| crystal | space group | system | theory | remark | surface energy σ [J/m2] |
|---|---|---|---|---|---|
| Y4PtZn2Al | R-3m | (11-20) surface, 12.4 Å film | PET-MAD-S 1.6 (machine-learned potential) | - | 1.11 |
| NbRu$_{5}$Si$_{4}$(110) | #123 | 8.2 Å thick film | hybrid DFT (HSE06) | doubtful: it includes the strain energy of another functional's geometry | 2.28 |
| Ti$_{3}$RuZn$_{2}$(101) | #123 | 8.8 Å thick film | HISS | doubtful: it includes the strain energy of another functional's geometry | 2.41 |
| SrCa$_{4}$Ag$_{2}$(001) | #11 | 8.2 Å thick film | DFT (LDA) | doubtful: it includes the strain energy of another functional's geometry | 0.59 |
| CsCaSbCl$_{6}$(11-20) | #149 | 14.0 Å thick film | MACE-MPA-0 (machine-learned potential) | - | 0.15 |
| Pb$_{2}$HgS$_{2}$I$_{2}$(010) | #12 | 11.1 Å thick film | DFT-PBEsol | - | 0.25 |
| Sc$_{6}$PtCu$_{5}$(010) | #65 | 6.8 Å thick film | hybrid DFT (HSE06) | doubtful: it includes the strain energy of another functional's geometry | 1.43 |
| CaZnAs | C2/m | (010) surface, 6.3 Å film | hybrid DFT (HSE06) | - | 0.65 |